First-principles data

- fcc Au(111) contact to spinel MgSc2S4(110): r2SCAN+rVV10 with HSE06 band edges (remark: this method failed a lab check: a barrier's change between two metals on one substrate) electron barrier 0.699 eV, hole barrier 1.91 eV
- interface between Mo(110) and wurtzite-structured ZnO(11−20): r2SCAN+rVV10 with HSE06 band edges electron barrier -0.451 eV
- hexagonal Mg(0001) contact to cubic ScPdSb(110): r2SCAN+rVV10 with HSE06 band edges (remark: this method failed a lab check: a barrier's change between two metals on one substrate) electron barrier 0.275 eV, hole barrier 0.125 eV
- interface between Ru(0001) and TiO2(101) (rutile type): r2SCAN+rVV10 with HSE06 band edges electron barrier 0.745 eV; vs lab value: Ru on TiO2: Schottky barrier for electrons = 0.6 eV (in air, 400 A thick Ru film; falls to zero in hydrogen)
- fcc Au(111) contact to palmierite-type Sr3V2O8(0001): r2SCAN+rVV10 with HSE06 band edges (remark: this method failed a lab check: a barrier's change between two metals on one substrate) electron barrier 3.61 eV, hole barrier 1.62 eV
- body-centered tetragonal In(101) contact to rhombohedral RbYS2(10-14): r2SCAN+rVV10 with HSE06 band edges (remark: this method failed a lab check: a barrier's change between two metals on one substrate) electron barrier 0.837 eV, hole barrier 2.38 eV
- interface between Bi(0001) and scheelite-structured CaWO4(112): r2SCAN+rVV10 with HSE06 band edges electron barrier 1.16 eV
- D0a TaNi3(100) contact to monoclinic AlWO4(20-1): r2SCAN+rVV10 with HSE06 band edges (remark: this method failed a lab check: a barrier's change between two metals on one substrate) electron barrier 0.337 eV, hole barrier 1.99 eV